Computed values

HSE run on O vacancy decorated with NH near the interface of amorphous Al2O3 on amorphous InGaZnO4, a-Al2O3 side of interface 2, d = 0.4 Å (remark: one site in one model; the passivant doesn't stay bonded at the defect; this method missed its lab check) finished: A_iso(14N) of the atom with the highest spin population, q = +3 = 32.9 MHz
HSE run on near-interfacial V_O defect with one N atom added, a-SiO2 on a-InGaZnO4, a-InGaZnO4 side of interface 1, d = 1.3 Å (remark: one site in one model; this method missed its lab check) finished: A_iso(14N) of the atom with the highest spin population, q = 0 = 35.1 MHz